First-principles data

compound; space group; case; functional; result
HgAu3AsO4; P1; -; HSE06+D3; magnetic moment per atom 0.00 μB per atom
Br6 Ni1 Rb2; P21/m; -; r2SCAN+rVV10; formation energy -1.12 eV/atom
Cr1 O5 V2; C2/c; -; r²SCAN; computed Eg 0.00 eV
Na2PdTe2; Immm; -; HSE; computed Eg 0.30 eV
Co2 O13 V4; C2/m; -; r2SCAN+U; mean atomic volume 12.5 Å3/atom
Ba2 O6 Re1 Ti1; R-3m; -; r²SCAN; "maximum atomic magnetic moment μ_max 1.18 μB; abs(P(EF)) 0.0 %"
As3 Ba1 Li1 Ni4; Cmcm; non-spin-polarized; r²SCAN; formation energy -0.60 eV/atom
Cr2Be3B; P63/mmc; no spin; r²SCAN; formation energy -0.21 eV/atom